First-principles data

Crystal; Theory; Remark; Hopping barrier on the upper terrace [eV]; Hopping barrier along the step's foot [eV]; Barrier for descending the step by a hop, from its upper edge [eV]; Ehrlich-Schwoebel barrier by a hop (descent saddle less terrace saddle) [eV]; Barrier for descending the step by exchange, from its upper edge [eV]; Ehrlich-Schwoebel barrier by exchange (descent saddle less terrace saddle) [eV]
single hafnium adatom at a close-packed step of Rh(100); RPBE; the same calculation in r2SCAN+rVV10 missed its lab check on barriers; 0.945; 0.598; 1.570; 0.834; 0.841; 0.106